Crystal	Space group	System	expt.	Functional	Remark	Electron effective mass [m_0]
CsBa2AsCl2	P-6m2	-	-	DFT-PBEsol	-	0.31
CdZnTe2	P3m1	+1.6% biaxial strain in the (0001) plane, other dimensions held	-	DFT-PBE	-	0.05
Sc2InAlO6	R3	+1% biaxial strain in the (0001) plane	-	DFT-r2SCAN	-	0.51
wurtzite gallium monophosphide	P6$_{3}$mc, No. 186	-	GaP (F-43m): electron mass 0.35 m_e (298 K)	DFT-PBEsol	-	0.18
ScGaN$_{2}$	R-3m, No. 166	-	-	DFT-r2SCAN	-	0.53
B$_{3}$N$_{2}$P	Cm, No. 8	uniaxial [010] strain of +2.4%, laterally clamped	-	GFN1-xTB (tight binding)	doubtful	1.78
Ga3B3N5As	Cm	-	-	DFT-PBE	-	0.41
ZnZrI6	R3	+1.5% shear strain between [11-20] and [1-100]	-	DFT (LDA)	doubtful	0.54
α-anhydrous magnesium chloride	-	-	-	DFT-PBE	-	0.38
zinc tungsten oxide	P2/c, No. 13	-	-	DFT-PBE	doubtful: the differences between the cells may be largely numerical noise or rounding	1.33
ScIn2AlN4	Fmmm	-	-	DFT-PBE	-	0.14
Ga$_{2}$AsP	Cm, No. 8	-2% strain applied along the [001] axis	-	DFT-PBEsol	-	0.15
ZnSc2O4	Fd-3m	-	-	DFT-PBEsol	-	0.41
Pb$_{2}$SnGeF$_{8}$	P4mm, No. 99	-	-	DFT (LDA)	doubtful	1.14
CuNbO$_{2}$S	Cc, No. 9	-	-	DFT-PBEsol	doubtful: the gap is so narrow that the bands may be inverted	1.01
YInGeSiO7	P1	-1% biaxial strain in the (001) plane	-	DFT-PBEsol	-	0.39